Calculated properties

* perovskite SrBiO₃(101̄)/tetragonal GeO₂(110) stack: r2SCAN+rVV10 with HSE06 band edges valence offset (film less substrate) 2.02 eV, conduction offset (film less substrate) -0.64 eV